r2SCAN gives rutile GeO2 (P42/mnm) with Cl on 2.08% of the O sites (1.5×10²¹ cm⁻³) (periodic array of neutral dopants, at the undoped r2SCAN lattice, no spin-orbit coupling) (remark: not checked against measurements) an impurity potential seen by electrons 1.54 eV from E_C at a crystal momentum transfer of 0.73 Å⁻¹ (rms matrix element × V_cell) of 66 eV Å³.

TASK on r2SCAN geometries gives Pb-doped 3C-SiC (F-43m, 7.6×10²⁰ cm⁻³, 1.56% of C sites substituted) (periodically repeated neutral dopants, lattice constants fixed at the undoped r2SCAN values, no SOC) (remark: not checked against measurements) an impurity potential seen by electrons 0.00 eV from E_C at a crystal momentum transfer of 1.44 Å⁻¹ (rms matrix element × V_cell) of 150 eV Å³.